First-principles data

We ran HSE06@PBE on the (0001) surface of alpha-quartz SiO2 [P3221] (7.4 Å film) and found that its CBM depth below vacuum is 4.4 eV. Experimentally, SiO2 (phase not stated) has an electron affinity of 0.9 eV.

When an indium antimonide(110) slab (4.7 Å film) is calculated with HSE03, the CBM depth below vacuum is 3.6 eV. In experiments on it, the electron affinity is 4.59 eV (single crystal, (110) face, photoelectric threshold minus gap).

When the point defect Zr_Hf (site 1 of 6) in monoclinic Hf₆CN₃ [Pm, no. 6] (16.7% Zr) is calculated with RPBE, the near-Fermi-level density of states (DOS, window half-width ≈ 0.4 eV) is 0.451 states/eV per atom.

When monoclinic Hf₂ZrS₆ [C2/m, no. 12] is calculated with PBE+D3(BJ) (remark: doubtful), the electron effective mass is 0.58 m_e.

We ran HSE06+D3(BJ) on Cd2SSe [P1] and found that its calculated largest gap near EF is 1.724 eV and its calculated highest occupied to lowest unoccupied eigenvalue gap is 1.724 eV.

When the (11-20) surface of MgZnO2 [R3m] (8.1 Å film) is calculated with DFT (PBEsol), the average distance from each atom to its closest neighbor is 1.918 Å, the film thickness measured between the outermost atomic centers is 6.469 Å and the minimum atomic pair distance r_min is 1.846 Å.

We ran DFT (PBEsol) on an orthorhombic titanium monoboride(001) slab [Pnma, no. 62] (6.8 Å film) and found that its average distance from each atom to its closest neighbor is 2.001 Å, its film thickness measured between the outermost atomic centers is 5.659 Å and its minimum atomic pair distance r_min is 1.723 Å.

We ran DFT (PBE) on a monoclinic nickel tungstate(001) slab (7.4 Å film) and found that its highest spin magnetic moment among all atomic sites is 1.557 μ_B.

We ran DFT-LDA on a trigonal GaAlNP(112̄0) slab [P3m1, no. 156] (7.0 Å film) and found that its IP is 5.5 eV.

When a sheet of Sn2SSe3 [Pc] (2 layers) is calculated with r2SCAN+D3(BJ), the average distance from each atom to its closest neighbor is 2.644 Å, the separation of the outermost nuclei along the surface normal is 9.363 Å and the average interlayer distance d is 6.181 Å.

When a cubic rubidium hexafluorosilicate(110) slab [Fm3̄m, no. 225] (12.2 Å film) is calculated with DFT (PBE), the CBM depth below vacuum is 1.5 eV.

We ran DFT (PBEsol) on the point defect La_Pa in cubic Pa₃Sb₄ [I4̄3d, no. 220] (1 in 12) and found that its near-Fermi-level density of states (DOS, window half-width ≈ 0.4 eV) is 2.085 states/eV per atom.

When monoclinic lithium carbonate [P2₁/m, no. 11] is calculated with DFT (PBEsol), the density is 2.012 g/cm^3, the average distance from each atom to its closest neighbor is 1.491 Å, the a is 3.175 Å, the b-axis length is 8.827 Å, the unit-cell parameter c is 4.463 Å and the β (conventional cell) is 102.9 °. Measurements on Li2CO3 (monoclinic, C2/c) find a density of 2.11 g/cm³.

We ran DFT-LDA on the point defect V_Ge⁰ in rutile germanium dioxide [P4₂/mnm, no. 136] (24-atom cell, O-rich) and found that its defect formation enthalpy ΔHf is 6.3 eV.

When orthorhombic Hf₃Ti [Imm2, no. 44] is calculated with DFT (PBEsol) (remark: doubtful: it includes the strain energy of another functional's geometry), the mixing energy relative to Hf and Ti in the P63/mmc structure is 27.27 meV/atom.

When a neutral Mo vacancy (site 2 of 2) in WMo2S6 [Cm] (27-atom cell) is calculated with PBE+D3(BJ) (remark: doubtful: the moment doesn't fit the electron count, so bands are partly filled on this k-mesh), the net μ_spin per cell is 0.609 μ_B and the highest spin magnetic moment among all atomic sites is 0.095 μ_B.